Calculated properties

crystal & symmetry & theory & remark & mixing energy relative to In2Au4BiSb and In2Ag4BiSb in the Amm2 structure [meV atom⁻¹] \\
\hline
monoclinic In4Ag7AuBi2Sb2 & Cm, monoclinic & DFT (r2SCAN) & doubtful: the cell and its end members may not have kept one structure & 0.613 \\